Simulation summary

| formula | symmetry | system | theory | remark | result |
|---|---|---|---|---|---|
| O-vacancy defect near the interface of an amorphous La₂O₃ film on amorphous SiO₂ | - | 2.4 Å into the amorphous La2O3 from interface 1, total charge 0, reaction: the O vacancy + H2 → 2 H on its cations | HISS | one path at one site in one model; a doubtful saddle; no saddle lies above both ends; a lower spin state wasn't relaxed; not checked against measurements | energy of the transition state relative to the neutral site alone and H2 in the gas 0.22 eV |
| 4H-SiC | P63mc | Mg on Si's site next to interstitial F, 4H polytype, charge +1, spin 1, on the quasi-cubic site of Si, about Cs symmetry, nucleus: C with 4 Si at 1.88 to 1.90 Å, 2.82 Å from the atom with the most spin, mean of 2 alike | HSE06 | - | isotropic ¹³C hyperfine coupling a 6.67 MHz; axial ¹³C hyperfine coupling b (A∥ = a + 2b) 3.42 MHz; net spin on the atom (in its Voronoi cell) 0.059 electrons; net s spin on the atom (in its PAW sphere) 0.003 electrons; net p spin on the atom (in its PAW sphere) 0.035 electrons |
| hexagonal Ti₅Si₃ | P6₃/mcm | Mn₅Si₃ structure, under uniaxial tensile stress along [0001] | r2SCAN | run without spin, though a magnetic state lies lower at the highest stress; past the first instability in r2SCAN | distance between the Ti-Ti neighbours that the load stretches most (at 25% tensile strain) 3.194 Å; distance between the Ti-Ti neighbours that the load stretches most (at 27.5% tensile strain) 3.258 Å |
| wurtzite AlN | P6₃mc | boron at the aluminum position neighboring interstitial nitrogen, charge state +2, Cs symmetry | RPBE at r²SCAN's lattice | - | mean distance from B to 3 N neighbours (for the defect's B) 1.465 Å; mean distance from N to 2 N neighbours (for the defect's N) 1.421 Å |
| In₂O₃:Si (Ia-3, [Si] = 4.8×10²⁰ cm⁻³, 1.56% of In sites) | - | ordered neutral dopant array, site with 6 oxygen neighbours, undoped r2SCAN cell, site symmetry -3 | r2SCAN | the same calculation in HSE06 missed its lab check; another form is close in energy, and other methods may prefer it | change from spin-orbit coupling in the optical effective mass (undoped host with as many electrons in rigid bands) 0.0 % |
| ordered Hf₀.₅Zr₀.₅O₂ | Pc | yttrium at the zirconium position, total magnetic moment 1 μB for q = 0 and 0 μB for q = -1 | DD-r²SCAN | the same atoms are lower as another defect; the host also self-traps holes; from an extrapolated curve; such barriers missed their lab check, and real ones can be far lower | classical capture barrier from the configuration-coordinate curves (hole capture at charge -1) 0.00 eV; Marcus capture barrier (hole capture at charge -1) 0.01 eV |
| HCOOH on Ir(111) at an initial Cp coverage of 1.9 nm⁻² | - | cell cross-section 1.61 nm^2 | optB88-vdW//rev-vdW-DF2 | the same calculation in rev-vdW-DF2 missed its lab check on clean surfaces; the layer has a lower arrangement that the search missed; the clean surface's cell may differ in width | change in adsorption energy from the clean surface (positive if weaker) 0.13 eV |
| S vacancy plus Cl close to the interface between amorphous SiO₂ and a MoS₂ monolayer | - | distance to interface 1 = 1.5 Å, in 1L-MoS₂ | r²SCAN+rVV10 | one site in one model; one charge is only metastable; the same calculation in HSE06 missed its lab check | transition level above valence band of monolayer MoS2 (0/-1) 1.87 eV |
| CO₂ adsorbed on the fluorinated wurtzite ZnO(101̄0) surface with a surface F density of 11.9 nm⁻² | - | undissociated, 0.75 molecules/nm² | RPBE-D3//r²SCAN+rVV10 | not checked against measurements; the surface is metastable, as it has a lower form | adsorption energy (negative if bound) -0.19 eV |
| Ga on As's site near the interface of Al2O3 on As-terminated GaAs(001) | - | 3.4 Å into the GaAs from interface 2, the lower As-terminated (001) face of GaAs against Al2O3, at a site bonded to 4 Ga | HSE06 | one site in one model; not converged with the cell's size; this method missed its lab check | vertical level above valence band of GaAs (charge 0 to -1) 0.85 eV; relaxation energy after the vertical transition (charge 0 to -1) 0.34 eV; vertical level above valence band of GaAs (charge -1 to 0) 0.22 eV; relaxation energy after the vertical transition (charge -1 to 0) 0.29 eV; mass-weighted displacement ΔQ between the charge states (0/-1) 3.7 amu^½ Å |
| baddeleyite (ZrO₂) | - | chlorine at the oxygen position neighboring gallium at the zirconium position, charge -1, spin 1/2, on the O site with 3 Zr at a mean 2.09 Å, about C1 symmetry, nucleus: O with 4 Zr at 2.12 to 2.30 Å, 2.12 Å from the atom with the most spin | PBEsol on HSE06 geometries | this charge is never the stable one | isotropic ¹⁷O hyperfine coupling a 2.05 MHz; axial ¹⁷O hyperfine coupling b (A∥ = a + 2b) -5.54 MHz; net spin on the atom (in its Voronoi cell) 0.065 electrons |
| cubic TiN | Fm3̄m | (100) cleavage through a layer of substitutional Zr on Ti sites, Zr coverage 2.79 nm⁻², i.e. 1 per 4 surface primitive cells, neutral supercell, 2.12 Å interplanar spacing at the cut, both fracture faces terminated by Ti and N | r2SCAN | - | rigid separation energy (at a rigid opening of 2.2 Å) 3.096 J/m²; rigid separation energy (rigidly separated, far apart) 3.406 J/m² |
| monoclinic HfO₂ | - | silicon at the hafnium position neighboring silicon at the hafnium position, charge -1, spin 1/2, about C1 symmetry, nucleus: Si with 4 O at 1.66 to 1.72 Å, part of the defect, 3.97 Å from the atom with the most spin | HSE06 | this charge is never the stable one; the isotropic part lacks core polarization | principal ²⁹Si hyperfine value (smallest in size) -4.00 MHz; principal ²⁹Si hyperfine value (middle in size) -4.68 MHz; principal ²⁹Si hyperfine value (largest in size) -4.93 MHz |
| wurtzite ZnO(0001) film sandwiched between V-terminated VN(111) electrodes under short-circuit conditions | - | single-domain film of 8 cation layers, rocksalt VN strained to the film lattice | PBEsol on r²SCAN+rVV10 geometries | the same calculation in r2SCAN+rVV10 missed its lab check; an electrode reconstructed; an interface reacted; carriers spilled into the film in r2SCAN+rVV10, so barriers and fields reflect a pinned band edge, not the interface; includes any change in the interface's bonding | change in the electron barrier on polarization switching (pointing away from the electrode minus toward it) -0.95 eV |
| bare tetragonal W2N(001), of the β-Mo2N type | - | ordered monolayer of the carboxylic acid C19H38O2 (R-COOH → RCOO* + ½ H2, R = octadecyl), 5.46 molecules per nm², 1 per cell | BEEF-vdW on rev-vdW-DF2 geometries | not checked against measurements; the uncoated surface has a lower, rebuilt form | reaction energy per molecule (from the uncoated surface and the gas, negative if favourable) -3.45 eV |
| Ta₂O₅ with an amorphous structure | - | one Kr atom, at one cell's bottleneck, in a ring of 8 Ta and 8 O atoms, centred 1.63 Å from the nearest atom of the undisturbed glass, closest contact Kr to O 2.58 Å | r²SCAN on r²SCAN+rVV10 geometries | not checked against measurements; a learned potential made the glass; bonds of the glass change | barrier to permeation (highest point of the easiest path through the glass, relative to the free gas) 4.08 eV; barrier to diffusion (highest point of the easiest path through the glass, relative to the lowest site) 3.21 eV |
| amorphous ZrO2 on amorphous Al2O3 | - | O atom (bonded to 3 Zr at 2.03 to 2.35 Å; 3.6 Å from the defect's centre; 1.7 Å into the amorphous ZrO2 from the interface) at interstitial H (charge -1; 4.0 Å into the amorphous ZrO2 from the interface) in a stack | HSE06 ΔSCF | atoms' shifts narrowly missed their lab check; one small model of the interface; includes a wider rearrangement of the stack | core-level O 1s binding-energy shift (relative to the mean line inside the amorphous ZrO2 without the defect) -0.70 eV |
| GeSe₂ with an amorphous structure | - | reaction Se-Se + H2 → Se-H + H-Se of one molecule with one Se-Se bond, at one 2.34 Å bond picked as typical, with the attacked Se bonded to 1 Se and 1 Ge, and the leaving Se to 1 Se and 1 Ge at an angle of 102° to the bond, before the molecule comes | r²SCAN+rVV10 | a learned potential made the glass | Bader charge of the attacked Se -0.24 e; Bader charge of the leaving Se -0.22 e |
| YAl | Cmcm | randomly placed Al vacancies, 6.2 per 100 lattice sites, or 12% of the Al sites | PBEsol | even the perfect host changes shape in PBEsol, so it may not keep this structure; many defects may have changed form on relaxing; a cell changed shape, which a film might not allow; not fully relaxed | typical distance from Al to the nearest Al 2.62 Å; typical distance from Al to the nearest Y 3.02 Å; typical distance from Y to the nearest Y 3.57 Å |
| gas-phase dissociative ionization e⁻ + Ti(CH2tBu)Cl3 → Ti(CH2tBu)Cl2⁺ (rearranged) + Cl + 2 e⁻ | - | - | ωB97M-V//ωB97X-D3(BJ) | not checked against measurements | thermochemical threshold energy at 0 K 11.19 eV |
| tetragonal TiTaN₂ | I4₁/amd | vacancy-assisted indium migration, ordered-alloy cell, substitutional defect at N as a complex with a N monovacancy | PBEsol on r²SCAN geometries | not checked against measurements; activation energies built on it missed their lab check | migration barrier (along [010]) 2.34 eV; upper bound on the migration barrier (in all three dimensions) 2.42 eV; top of the highest hop in which the guest moves (above the lowest guest-vacancy pair) 1.32 eV |
| amorphous SiOₓ with x = 1.75 (modelled as Si40O70) | - | reaction Si-Si + H2 → Si-H + H-Si of one molecule with one Si-Si bond, at one 2.35 Å bond picked as typical, with the attacked Si bonded to 3 O and 1 Si, and the leaving Si to 3 O and 1 Si at angles of 105°, 112° and 116° to the bond, before the molecule comes | r²SCAN+rVV10 | the glass is a bond-switching model | Bader charge of the attacked Si 2.47 e; Bader charge of the leaving Si 2.44 e |
| In substituting for Si near the a-SiO₂/a-InGaZnO₄ interface | - | 4-coordinated site (all O) in amorphous SiO₂, 0.3 Å away from interface 2 | TASK | one site in one model; shallow levels aren't counted | stable charge across the gap of amorphous InGaZnO4 -1 e |
| wurtzite GaN | P6₃mc | iron at the gallium position neighboring a lithium interstitial, spin-5/2 center with charge +1, near-Cs symmetry | r²SCAN on HSE06 geometries | - | net spin on all the Fe atoms 4.00 electrons; net spin on all the Ga atoms 0.12 electrons; net spin on all the Li atoms 0.01 electrons; net spin on all the N atoms 0.87 electrons |
| 6-layer stack of BN in Ab Bc Ca Ab Bc Ab stacking | - | anion positions in capital letters, lowest atomic plane first | LDA | not checked against measurements | valence band maximum relative to the vacuum above -5.694 eV; conduction band minimum relative to the vacuum above -1.991 eV |
| gaseous Ru(CH3)2F3 | - | - | ωB97M-V//ωB97X-D3(BJ) | - | ground-state spin multiplicity 4 |
| bixbyite In₂O₃ | - | nitrogen at the oxygen position neighboring tin at the indium position, charge +1, C1 symmetry, local vibrational mode: the only one | r2SCAN | its lab check passed, but had no case like this; may lie within the host's longitudinal optical band | isotope shift of the harmonic wavenumber (¹⁵N in place of ¹⁴N at the defect's N) -11.1 cm-1; isotope shift of the harmonic wavenumber (¹⁸O in place of ¹⁶O at a nearby O) -5.0 cm-1 |
| orthorhombic Si₂CN₄ | Aea2 | ruthenium interstitial | DD-RSH-CAM | - | distance from the Ru atom to its nearest neighbour, C (charge -4) 1.95 Å |
| amorphous indium zinc oxide with an atomic In:Zn ratio of 1:3 | - | Zn atom (neighbours O at 1.88, 1.90 and 1.96 Å; nearest metal Zn at 2.58 Å; 2.14 Å from the defect) with the most spin in its sphere at an O vacancy holding one H (charge 0; as H on metal; the missing O was bonded to 1 In and 3 Zn; nearest metals Zn at 1.6 Å, In at 2.1 Å, Zn at 2.1 Å, Zn at 2.1 Å and Zn at 3.1 Å) | r2SCAN | not checked against measurements; a learned potential made the glass; it may ionize in a larger cell; the isotropic part lacks core polarization; this form is never the stable one in HSE06 | isotropic ⁶⁷Zn hyperfine coupling 140 MHz; principal ⁶⁷Zn hyperfine value (smallest in size) 129 MHz; principal ⁶⁷Zn hyperfine value (middle in size) 132 MHz; principal ⁶⁷Zn hyperfine value (largest in size) 159 MHz |
| Pt | Fm-3m | S trapped at a vacancy, vacancies in equilibrium, under 1 bar each of H2S and H2, if no compound forms | r2SCAN | not checked against measurements; run without spin, though r2SCAN would give the crystal moments | log10 of the solubility in S atoms per host atom (100 °C) -19.2; log10 of the solubility in S atoms per host atom (400 °C) -11.3; log10 of the solubility in S atoms per host atom (800 °C) -7.5 |
| cubic Si | Fd3̄m | cleavage along a (111) plane decorated with Fe interstitials, Γ_Fe = 1.95 nm⁻² (1 per 4 primitive 2D cells), cell charge q = 0, cleaved between atomic planes spaced by 2.36 Å | r2SCAN | not checked against measurements | change in the rigid work of separation per Fe atom (from the pure crystal's) -0.95 eV; peak traction (in rigid separation) 19.6 GPa; relative change in the peak traction (from the pure crystal's) -11.8 % |
| cubic WN | Pm3̄m | iron at the tungsten position | optB86b-vdW on r²SCAN geometries | - | magnetic moment of Fe 0 μB |